AlInN2 in #156, (11-20) biaxial strain, ε = +1%
functional: hybrid DFT (HSE06)
calculated smallest direct gap: 1.952 eV
experiment: Al0.5In0.5N (alloy, wurtzite, P63mc): optical gap 2.56 eV (film, sputtered on sapphire, degenerate n-type 10^20-10^21 cm-3, Burstein-Moss shifted)

AlGa3InSb5 in #160
functional: r2SCAN+D3(BJ)
calculated smallest direct gap: 0.193 eV